Computed values

- Pt2NiCu3 in I41/amd: EAM (force field) lowest ω_opt(Γ) (< 0 if imaginary) 65.71 1/cm